r2SCAN predicts that WCuSi in C2/m, #12 has a mass density of 11.57 g/cc, a formation energy with respect to competing phases of 38 meV atom⁻¹, a cohesive energy (E_coh) of 5.63 eV/atom and a N(EF) of 0.24 per eV per atom.

r2SCAN+rVV10 predicts that WSb2Se5 in P-1, #2 has a volume of 25.1 Å³ per atom.